Calculations on the dissociation of gaseous MoF2(NH2)⁺ into MoF(NH2) and F⁺ with ωB97M-V//ωB97X-D3(BJ) (remark: not checked against measurements) yield a reaction energy for dissociation at 0 K of 14.54 eV.

Calculations on loss of neutral OAc from gas-phase Mn(OAc)⁺ to give Mn⁺ with ωB97M-V//ωB97X-D3(BJ) (remark: not checked against measurements) yield a reaction energy for dissociation at 0 K of 4.19 eV.

With ωB97M-V//ωB97X-D3(BJ), we obtain for the gas-phase dissociation LaCl2(SMe)⁺ (rearranged) → LaCl(SMe)⁺ + Cl (remark: not checked against measurements) a reaction energy for dissociation at 0 K of 2.63 eV.

Calculations on the gas-phase dissociation FeF(CO)3⁻ → FeF(CO)2⁻ + CO with ωB97M-V//ωB97X-D3(BJ) (remark: not checked against measurements; spin-contaminated) yield a reaction energy for dissociation at 0 K of 1.13 eV.

Calculations on the gas-phase dissociation WO2(NMe2)2⁻ → WO2(NMe2)⁻ + NMe2 with ωB97M-V//ωB97X-D3(BJ) (remark: not checked against measurements) yield a reaction energy for dissociation at 0 K of 2.61 eV.

With ωB97M-V//ωB97X-D3(BJ), we obtain for the gas-phase dissociation NbF5(NH3)⁺ (in loosely held pieces) → NbF4(NH3) + F⁺ (remark: not checked against measurements) a reaction energy for dissociation at 0 K of 12.23 eV.

With ωB97M-V//ωB97X-D3(BJ), we obtain for the gas-phase dissociation Al(CF3)2⁺ (rearranged) → Al(CF3)⁺ + CF3 (remark: not checked against measurements) a reaction energy for dissociation at 0 K of 5.17 eV.

With ωB97M-V//ωB97X-D3(BJ), we obtain for the O⁻ + YBr dissociation channel of isolated YOBr⁻ (remark: not checked against measurements) a reaction energy for dissociation at 0 K of 6.45 eV.